First-principles data

- transfer of one hydrogen atom from CH3OH* to the surface, leaving CH3O*, on Ru(0001) initially covered with 1.9 EtCp groups/nm², surface cell area 1.59 nm²: harmonic transition-state theory on RPBE//rev-vdW-DF2 (remark: any barrier to entering the layer is left out) log10 of the reactive sticking coefficient at 300 °C, neglecting site blocking by the layer -12.1
- pristine (110) facet of InP, reaction AsH2C(CH3)3(g) → AsHC(CH3)3* + H* (dissociative adsorption; AsHC(CH3)3 goes to the In atom and H to the P atom) at two top atoms that surface each other across a trough (bare In and bare P), 1.47 nm² supercell: HSE06-D3(BJ)//r2SCAN+rVV10 (remark: not checked against measurements) adsorption energy E_ads of the reactant (negative = exothermic) -1.23 eV, energy change on forming the product from the separated reactants -1.03 eV
- SiI3CH3* → SiI2CH3* + I* on the Si-terminated C54-TiSi2(111) surface: harmonic transition-state theory on RPBE//rev-vdW-DF2 (remark: the reactant is unbound in this method, so this means little) log10 k_fwd (s⁻¹) at 200 °C 9.1, log10 k_fwd (s⁻¹) at 300 °C 9.7, log10 k_fwd (s⁻¹) at 400 °C 10.2
- gas-phase dissociation WOF4(OMe2) → WOF3(OMe2) + F: ωB97M-V//ωB97X-D3(BJ) (remark: not checked against measurements) energy required to break the bond at T = 0 K 5.05 eV